the reaction 11 Al3Ti(s) + Ti(CH3)2Cp2(g) → 12 TiC(s) + 33 Al(s) + 8 H2(g) was studied in r2SCAN+rVV10//rev-vdW-DF2 (remark: this method missed its lab check, putting depositions too far uphill), where its reaction energy without zero-point or thermal corrections equals -3.95 eV, its free energy change of the reaction at 200 °C, 1 bar of each gas equals -10.24 eV, its free energy change of the reaction at 300 °C, 1 bar of each gas equals -11.15 eV and its free energy change of the reaction at 400 °C, 1 bar of each gas equals -12.06 eV.

An F atom (bonded to Si; one of 2 alike) of intact adsorbed SiF4 on hydroxylated monoclinic HfO2(-111), with 2.3 terminal OH and 2.3 bridging OH per nm² (coverage 0.76 per nm²) was studied in r2SCAN on r2SCAN+rVV10 geometries, where its Q_Bader of F (ground state) equals -0.84 e, its atoms-in-molecules (AIM) charge on F with the core vacancy present and its charge counted equals 0.00 e, its adsorbate Bader electron gain in the core-hole state (overstates charge transfer) equals 0.16 and its peak-to-peak variation of the initial-state fluorine 1s shift among like atoms equals 0.33 eV.